Q: What does DFT-r2SCAN give for LaMgCu2 (R-3m)?
A: The interband ε_2 at 3 eV is 9.5 and the interband ε_2 at 5 eV is 7.1.

Task: estimate the DFT-r2SCAN result for cubic Ga12RhLa4 (Im-3m).
Answer: interband ε_2 at 0.5 eV 99, interband ε_2 at 0.75 eV 47, interband ε_2 at 1 eV 35, interband ε_2 at 1.25 eV 44, interband ε_2 at 1.5 eV 35 and interband ε_2 at 2 eV 31

Task: estimate the DFT-r2SCAN result for hexagonal ZnAgHf (P-6m2).
Answer: interband ε_2 at 0.5 eV 54, interband ε_2 at 0.75 eV 34, interband ε_2 at 1 eV 25, interband ε_2 at 1.25 eV 28, interband ε_2 at 1.5 eV 27 and interband ε_2 at 2 eV 22

Task: estimate the DFT-r2SCAN result for monoclinic In3Ni2Mg2 (C2/m).
Answer: interband ε_2 at 3 eV 16 and interband ε_2 at 5 eV 5.3

Task: estimate the DFT-r2SCAN result for orthorhombic ZrNi2Ge (Cmcm).
Answer: interband ε_2 at 3 eV 15 and interband ε_2 at 5 eV 9.3

Task: estimate the DFT-r2SCAN result for hexagonal Rh3ErSi2 (P6/mmm).
Answer: interband ε_2 at 3 eV 8.3 and interband ε_2 at 5 eV 6.8

Task: estimate the DFT-r2SCAN result for tetragonal Ga2ZnCuSr (I-4m2).
Answer: interband ε_2 at 3 eV 12 and interband ε_2 at 5 eV 5.9

Q: What does DFT-r2SCAN give for tetragonal Ga2ZnIrBa (P4/mmm)?
A: The interband ε_2 at 0.5 eV is 0.44, the interband ε_2 at 0.75 eV is 1.8, the interband ε_2 at 1 eV is 4.7, the interband ε_2 at 1.25 eV is 8.3, the interband ε_2 at 1.5 eV is 9.9 and the interband ε_2 at 2 eV is 12.

Q: What does DFT-r2SCAN give for BiZrS2 (C2/c)?
A: The interband ε_2 at 0.5 eV is 23, the interband ε_2 at 0.75 eV is 26, the interband ε_2 at 1 eV is 13, the interband ε_2 at 1.25 eV is 10, the interband ε_2 at 1.5 eV is 6.8 and the interband ε_2 at 2 eV is 6.8.

Q: What does r²SCAN+rVV10 give for Ni2IrTe6 (P-31m)?
A: The interband ε_2 at 0.5 eV is 42, the interband ε_2 at 0.75 eV is 33, the interband ε_2 at 1 eV is 29, the interband ε_2 at 1.25 eV is 29, the interband ε_2 at 1.5 eV is 26 and the interband ε_2 at 2 eV is 20.

Q: What does DFT-r2SCAN give for Y3Ir2Pd (Cmmm)?
A: The interband ε_2 at 3 eV is 8.3 and the interband ε_2 at 5 eV is 12.

Task: estimate the DFT-r2SCAN result for SrMg2In (Cmcm).
Answer: interband ε_2 at 3 eV 10 and interband ε_2 at 5 eV 2.4

Q: What does DFT-r2SCAN give for tetragonal GaZnPdRh (P4mm)?
A: The interband ε_2 at 3 eV is 9.4 and the interband ε_2 at 5 eV is 5.4.

Task: estimate the DFT-r2SCAN result for tetragonal ordered Mg0.5Zn0.5Zr3 (P4/mmm).
Answer: interband ε_2 at 3 eV 16 and interband ε_2 at 5 eV 5.5

Task: estimate the DFT-r2SCAN result for cubic Zn4WTa (F-43m).
Answer: interband ε_2 at 3 eV 19 and interband ε_2 at 5 eV 8.2

Q: What does DFT-r2SCAN give for tetragonal Al8Au4LaGe (I4/mmm)?
A: The interband ε_2 at 0.5 eV is 84, the interband ε_2 at 0.75 eV is 44, the interband ε_2 at 1 eV is 19, the interband ε_2 at 1.25 eV is 13, the interband ε_2 at 1.5 eV is 11 and the interband ε_2 at 2 eV is 13.

Task: estimate the DFT-r2SCAN result for rhombohedral Y8AsP3Se4 (R-3m).
Answer: interband ε_2 at 0.5 eV 5.4, interband ε_2 at 0.75 eV 1.9, interband ε_2 at 1 eV 4.3, interband ε_2 at 1.25 eV 5.4, interband ε_2 at 1.5 eV 2.6 and interband ε_2 at 2 eV 1.3

Q: What does DFT-r2SCAN give for hexagonal Al2Pd6P (P-62m)?
A: The interband ε_2 at 3 eV is 10 and the interband ε_2 at 5 eV is 6.4.

Q: What does DFT-r2SCAN give for orthorhombic MgYSi2 (Pnma)?
A: The interband ε_2 at 3 eV is 20 and the interband ε_2 at 5 eV is 9.8.

Task: estimate the DFT-r2SCAN result for WFe4Zn (F-43m).
Answer: interband ε_2 at 0.5 eV 64, interband ε_2 at 0.75 eV 60, interband ε_2 at 1 eV 55, interband ε_2 at 1.25 eV 39, interband ε_2 at 1.5 eV 38 and interband ε_2 at 2 eV 24

Q: What does DFT-r2SCAN give for La4NiCu3 (Pm)?
A: The interband ε_2 at 0.5 eV is 49, the interband ε_2 at 0.75 eV is 52, the interband ε_2 at 1 eV is 50, the interband ε_2 at 1.25 eV is 41, the interband ε_2 at 1.5 eV is 31 and the interband ε_2 at 2 eV is 17.

Q: What does DFT-r2SCAN give for Li2Au (Pnma)?
A: The interband ε_2 at 0.5 eV is 54, the interband ε_2 at 0.75 eV is 35, the interband ε_2 at 1 eV is 35, the interband ε_2 at 1.25 eV is 31, the interband ε_2 at 1.5 eV is 19 and the interband ε_2 at 2 eV is 7.8.

Q: What does DFT-r2SCAN give for SrLaB12 (Fm-3m)?
A: The interband ε_2 at 0.5 eV is 36, the interband ε_2 at 0.75 eV is 6.6, the interband ε_2 at 1 eV is 2.3, the interband ε_2 at 1.25 eV is 1.1, the interband ε_2 at 1.5 eV is 0.68 and the interband ε_2 at 2 eV is 0.83.

Task: estimate the DFT-r2SCAN result for orthorhombic SnRh5 (Cmmm).
Answer: interband ε_2 at 0.5 eV 118, interband ε_2 at 0.75 eV 99, interband ε_2 at 1 eV 73, interband ε_2 at 1.25 eV 65, interband ε_2 at 1.5 eV 46 and interband ε_2 at 2 eV 27